Simulation summary

crystal  symmetry  case  method  remark  result
hafnon (hafnium silicate)  -  N_{O}–Si_{Hf}, charge +1, atom: Si with 5 O at 1.82 to 1.93 Å, 1 N at 1.86 Å and 1 Si at 2.63 Å, part of the defect  HSE06 ΔSCF on r2SCAN geometries  such values missed their lab check; the frozen core may make Si's shifts 10 to 20% too large  Si 2p core-level shift relative to the perfect crystal 2.11 eV
a-Ga-Zn-O (cation ratio Ga:Zn = 5:1)  -  O atom (bonded to 2 Ga and 1 Zn; 2.58 Å from the defect) at an O vacancy holding one H (charge +1; as H on metal; the missing O was bonded to 3 Ga; nearest metals Ga at 1.6 Å, Ga at 1.9 Å, Ga at 2.3 Å, Ga at 3.2 Å and Ga at 3.6 Å)  LAK on r2SCAN geometries  such values missed their lab check; a learned potential made the glass; includes a lasting rearrangement of the glass  nuclear quadrupole coupling constant C_Q of ¹⁷O -3.07 MHz
rhombohedral indium gallium zinc oxide  R3m  Sr_{Zn}, modeled as ordered, uncharged defect  r2SCAN + T-matrix  not checked against measurements; the real, disordered material conducts heat much less well  lowest resonance frequency in phonon scattering from the phase shifts, including broad resonances 2.1 THz
substitutional N_O near the interface of SiO₂ on a Si₃N₄ substrate  -  5.2 Å into the amorphous SiO2 from interface 2, at a site bonded to 2 Si, Fermi level at the VBM of amorphous Si3N4, against N2 molecules and O2 molecules  DFT-HSE06  one site in one model; not checked against measurements  E^f (q = +1) 6.41 eV; E^f (q = 0) 5.31 eV